DFT results

r2SCAN meta-GGA gives tetrapalladium sulfide (Pd4S) (space group #114) (remark: +2.93 eV and +3.15 eV on other faces) an E_ads(O) − E_ads(CO) (r²SCAN) of 3.149 eV.